Simulation summary

compound & symmetry & system & theory & remark & result \\
\hline
Al7Ga & Fm-3m & - & revPBE & doubtful: it includes the strain energy of another functional's geometry & mixing enthalpy (reference states: Al and Ga, both in space group Fm$\bar{3}$m) 14.73 meV/atom \\
tetragonal ordered HgS$_{0.5}$Se$_{0.5}$ & P$\bar{4}$m2 & neutral mercury vacancy, pure-element reservoirs, 32-atom supercell & DFT (LDA) & doubtful: it includes the strain energy of another functional's geometry & E$_f$ 2.7 eV \\